DFT results

| formula | space group | system | method | DOS within ~0.4 eV of E_F [states/eV per atom] |
|---|---|---|---|---|
| LaYRu2Zn | Cm, #8 | Hf_Y defect, substituted fraction x = 1/6 | DFT-r2SCAN | 0.709 |